Computed values

ReSSe (space group R3m) was studied in PBE+D3(BJ), where its volume equals 17.8 Å³/atom.

SnSi₁₁ (space group P3m1) was studied in SCAN, where its density of states within about 0.4 eV of the Fermi level equals 0.062 states/eV per atom.

Within DFT (LDA), ordered Si₀.₅Ge₀.₂₅Sn₀.₂₅ (space group P4̄m2) (+1.5% equibiaxial strain in (001), other strain components zero) (remark: doubtful: the gap is so narrow that the bands may be crossed or inverted) is found to have a calculated band gap of 0.05 eV.

Within DFT-PBE, NdFe₁₀Si₂ (space group Immm) is found to have a lattice constant a of 4.721 Å, a lattice constant b of 8.395 Å and a lattice constant c of 8.448 Å.

Within LDA (VWN), Cu₄AlSi (space group P6̄m2) (constrained to the Ni₄AlSi lattice) is found to have a density of states within about 0.2 eV of the Fermi level of 0.257 states/eV per atom.

Within DFT-PBEsol, monoclinic AlNbO₄ (uniaxial [100] strain of +2.4%, laterally clamped) is found to have a mean distance to the nearest neighbour of 1.873 Å, a shortest distance from Nb to its first shell of neighbours of 1.799 Å and a longest distance from Nb to its first shell of neighbours of 2.296 Å.

W₂IrAg (space group Pmm2) was studied in DFT-PBE (remark: without LO-TO splitting), where its highest zone-center phonon frequency equals 216 cm-1.

KMgCrF₆ (space group Imma) was studied in PBE+U, where its net magnetic moment equals 0.33 μB/atom.